DFT results

## CrCo7As24 (R-3)
r²SCAN results
remark: the magnetic order is undecided
net moment: 0.09 μB per atom

## RbNi4Pb4Bi8 (P21)
r²SCAN results
net moment: 0.00 μB per atom

## InPa3O8 (R-3m)
r²SCAN+rVV10 results
net moment: 0.00 μB per atom

## Mo3OS5 (Cmc21)
r²SCAN results
net moment: 0.00 μB per atom

## Cu16ReB15S32 (P-4)
r²SCANh results
net moment: 0.00 μB per atom

## Tc3NiPd2 (Pmmn)
r²SCAN results
net moment: 0.00 μB per atom

## Al2GeO5 (Pnma)
r²SCAN results
net moment: 0.00 μB per atom

## Li3Cu2Al5S10 (Pna21)
r²SCAN results
net moment: 0.00 μB per atom

## CaB2O4 (P63)
r²SCAN results
net moment: 0.00 μB per atom

## Pt5Te7 (P3m1)
r²SCAN+D4 results
net moment: 0.00 μB per atom

## Cs2AgScCl6 (Fm-3m)
r²SCAN+rVV10 results
net moment: 0.00 μB per atom

## CsPt3IrTe2S6 (P-3m1)
r²SCAN+rVV10 results
net moment: 0.00 μB per atom